* amorphous SiO2 with 4.1×10¹⁴ OH/cm², reaction O-H* + MoCp2H2 → O-MoH(C5H5)2* + H2 (MoCp2H2 = bis(cyclopentadienyl)dihydridomolybdenum), 1.45 nm² cell: r²SCAN+rVV10 (remark: this method missed its lab check on barriers; a higher saddle may lie on the way; one patch of a glass that a learned potential made; the reference surface relaxed to a lower form; the slab has a lower form; the surface rearranged as it relaxed) transition-state energy referenced to the reactants at infinite separation 0.21 eV
* gas-phase reaction GaH2(OiPr) → GaH(OiPr) + H: a collision-limit estimate on ωB97M(2)//PBE0-D3(BJ) (remark: not checked against measurements) log10(k∞,max/s⁻¹) at 200 °C -20.4, log10(k∞,max/s⁻¹) at 300 °C -13.9, log10(k∞,max/s⁻¹) at 400 °C -9.4
* TaC (Fm-3m), dissolved Au, rich limits set by the pure elements or spontaneous vacancies, ignoring other compounds: RPBE on r²SCAN geometries (remark: the same calculation in r2SCAN missed its lab check) activation energy for C-vacancy-mediated diffusion at equilibrium under Ta-rich conditions, referenced to the most stable site 3.16 eV, C-rich equilibrium activation enthalpy of diffusion via V_C, with its most stable site as the zero of energy 3.61 eV
* a free-standing (101) film of 6 cation layers cut from tetragonal (P42/nmc) ZrO2, indexed on a 3.6 × 3.6 × 5.2 Å cell, bare, doped with 1 Sr for Zr and 1 O vacancy per 45 Å² cell, dopants in the middle layers: one-shot HSE06 on r²SCAN+rVV10 orbitals and geometries (remark: not checked against measurements; the doped film is only metastable) solution energy with chemical potentials set by B1 SrO and m-ZrO2 -0.027 eV per Sr
* gaseous ZrOF2, name: difluorooxozirconium: ωB97X-D3(BJ) Zr–O distance 1.734 Å, Zr(center)–F(ligand) distance 1.945 Å, ∠F–Zr–F 123 deg, angle F-Zr-O 114 deg
* a 5-layer stack of MoS2 in AbA CaC BcB AbA BaB stacking, sites lettered from the bottom, anions in capitals: r²SCAN+rVV10 (remark: not checked against measurements) E_v(Γ) vs. top-surface vacuum level -5.437 eV, projected weight of the highest-energy valence band state on layer 1 from the bottom 16 %, projected weight of the highest-energy valence band state on layer 2 from the bottom 44 %, projected weight of the highest-energy valence band state on layer 3 from the bottom 30 %, projected weight of the highest-energy valence band state on layer 4 from the bottom 9 %, projected weight of the highest-energy valence band state on layer 5 from the bottom 1 %
* amorphous Ga2O3 (a-Ga2O3), O atom (bonded to 3 Ga; 2.82 Å from the defect) at an O vacancy holding one H (charge -1; as H on metal; the missing O was bonded to 4 Ga; nearest metals Ga at 1.2 Å, Ga at 1.5 Å, Ga at 3.2 Å, Ga at 3.4 Å and Ga at 3.4 Å): DFT-r2SCAN (remark: not checked against measurements; a learned potential made the glass; metals trap two of the electrons, and in HSE06 such forms are almost never as stable as charge +1; without the cell's charged background, about 0.2 eV higher per unit of positive charge; with the core hole its sign may differ) ΔE_B(O 1s, initial state) with respect to the pristine-film O average 0.42 eV, initial-state O 1s core-level binding energy shift relative to the same atom in the defect-free structure 0.11 eV
* In-Zn-O in the amorphous phase (In:Zn at. ratio 1:5), O atom (bonded to 4 Zn at 1.96 to 2.06 Å), defect-free, quenched sample 2: HSE06 on r²SCAN geometries (remark: such values missed their lab check; a learned potential made the glass) C_Q(¹⁷O) 3.03 MHz